amorphous In-Ga-Zn oxide (In:Ga:Zn = 3:1:2), O atom (bonded to 2 In, 1 Ga and 1 Zn; 3.35 Å from the defect) at interstitial H (charge +1; as a hydroxyl; nearest metals Zn at 2.3 Å, Zn at 2.5 Å, Zn at 2.5 Å, In at 2.6 Å and In at 2.7 Å)
functional: r²SCAN
remark: not checked against measurements; a learned potential made the glass; without the cell's charged background, about 0.2 eV higher per unit of positive charge; with the core hole its sign may differ
initial-state ΔBE(O 1s) vs. the O mean in the defect-free film: 0.03 eV
initial-state oxygen 1s core-electron binding energy minus that of the same atom without the defect: 0.05 eV

H_i at the Σ3 (111)[1-10] STGB in CsCl-type RhAl, Γ = 1/0.61 atoms/nm²
functional: GGA-PBEsol
remark: not checked against measurements
ΔE_seg for the preferred segregation site, vs an interstitial site in bulk RhAl (<0 = bound): -0.96 eV